VASP (r2SCAN) gives +0.44%-strained GaAs with Ge impurities at a density of 1.2×10¹⁴ cm⁻³ an E_B of 26.4 meV, a root-mean-square radius of 3.65 nm and a freeze-out temperature of 44.7 K.